{"compound": "B20 cobalt monosilicide", "space_group": "P2_13, cubic", "system": "neutral interstitial B, 32-atom cell, Si-rich", "method": "r2SCAN", "E_f [eV]": 3.36}
{"compound": "ordered CdS0.5Se0.5", "space_group": "P3m1, trigonal", "system": "(11-20) slab, 8.4 Å film", "method": "HSE06", "electron affinity [eV]": 3.86}